{"formula": "Hf3TiFe8", "sg": "R3m", "case": "+1.5% biaxial strain in the (10-10) plane, other dimensions held", "xc": "PET-OMat-S (machine-learned potential)", "strain energy [meV atom⁻¹]": 5.541, "mean in-plane stress (negative in compression) [GPa]": 4.537}
{"formula": "TiVCSi", "sg": "P-3m1", "case": "-1.6% uniaxial strain along [0001]", "xc": "PET-OMAD-S (machine-learned potential)", "strain energy [meV atom⁻¹]": 2.606, "applied uniaxial stress (σ > 0 for tension) [GPa]": -4.347}
{"formula": "Sn₃SeTe₂", "sg": "I4/mmm", "case": "+0.5% [001] uniaxial strain", "xc": "PBEsol", "strain energy [meV atom⁻¹]": 0.296, "applied uniaxial stress (σ > 0 for tension) [GPa]": 0.653}
{"formula": "Sn₃Ge₃Se₅Te", "sg": "P4mm", "case": "(001) in-plane biaxial strain of -1.6%", "xc": "SOGGA11", "strain energy [meV atom⁻¹]": 9.047, "mean in-plane stress (negative in compression) [GPa]": -3.632}
{"formula": "TaAs", "sg": "I4₁md", "case": "[110], [001] shear strain component = +1.8%", "xc": "r²SCAN", "strain energy [meV atom⁻¹]": 1.535, "tangential stress [GPa]": 1.563}
{"formula": "Pb₂CdS₃", "sg": "I4/mmm", "case": "(110) in-plane biaxial strain of +1.5%", "xc": "PBEsol", "strain energy [meV atom⁻¹]": 4.188, "mean in-plane stress (negative in compression) [GPa]": 1.896}
{"formula": "TiHf2NbO8", "sg": "Cm", "case": "-2.4% uniaxial strain along [001]", "xc": "PBEsol", "strain energy [meV atom⁻¹]": 5.569, "applied uniaxial stress (σ > 0 for tension) [GPa]": -5.439}
{"formula": "LiNbO3-type ZnGeO3", "sg": "R3c", "case": "-2.4% biaxial strain in the (11-20) plane, other dimensions held", "xc": "PET-OMat-S (machine-learned potential)", "strain energy [meV atom⁻¹]": 15.78, "mean in-plane stress (negative in compression) [GPa]": -11.40}
{"formula": "Li₆UO₆", "sg": "R3̄m", "case": "(0001) in-plane biaxial strain of +3%", "xc": "PET-MAD-S 1.6 (machine-learned potential)", "strain energy [meV atom⁻¹]": 11.38, "mean in-plane stress (negative in compression) [GPa]": 5.108}
{"formula": "alpha-Bi₂O₃", "case": "-1% [100] uniaxial strain", "xc": "SevenNet-l3i5 (machine-learned potential)", "strain energy [meV atom⁻¹]": 0.285, "applied uniaxial stress (σ > 0 for tension) [GPa]": -0.533}
{"formula": "ZnTe", "sg": "P63mc", "case": "+1% biaxial strain in the (0001) plane", "xc": "AM05", "strain energy [meV atom⁻¹]": 1.586, "mean in-plane stress (negative in compression) [GPa]": 1.000}
{"formula": "C₁₀H₁₀Cl₂CdN₆O₂", "sg": "P1̄", "case": "+2.4% (001) biaxial strain, out-of-plane dimension fixed", "xc": "rVV10", "strain energy [meV atom⁻¹]": 1.507, "mean in-plane stress (negative in compression) [GPa]": 0.883}